## hydroxylated m-ZrO2(-111), bridging OH coverage 4.5 nm⁻², reaction Mo(CO)6 → MoC6O6* (in which its C bonds to the surface's O), lateral cell area: 1.33 nm²
r2SCAN+rVV10 results
r(C–O) for the bond formed, product structure: 1.32 Å

## a-SiO2 with a surface OH coverage of 4.1 per nm², reaction O-H* + EtI → O-C2H5* + HI (EtI = iodoethane), lateral cell area: 1.45 nm²
r2SCAN+rVV10 results
remark: one patch of a glass that a learned potential made; the slab has a lower form
r(C–O) for the bond formed, product structure: 1.44 Å